Calculated properties

- zirconium digermanide (ZrGe₂) [Cmcm]: DFT (r2SCAN) E_f -0.63 eV atom⁻¹
- Sc3SiC [P4/mbm]: DFT (r2SCAN) E_f -0.78 eV atom⁻¹
- Hf₃CSb [Cmcm]: DFT (r2SCAN) E_f -0.79 eV atom⁻¹
- PtV₂₃Sc₄Ge₂₄ [C2]: DFT (r2SCAN) E_f -0.46 eV atom⁻¹
- Ga₃Ni₁₂Hf [Im-3m]: DFT (r2SCAN) E_f -0.32 eV atom⁻¹
- Zn₂Au₃Ba₃ [Cmcm]: DFT (r2SCAN) E_f -0.61 eV atom⁻¹
- CoCuS₂ [R3m]: r2SCAN+rVV10 E_f -0.41 eV atom⁻¹
- V₃Ga₂O₈ [Cmce]: r2SCAN+rVV10 E_f -2.46 eV atom⁻¹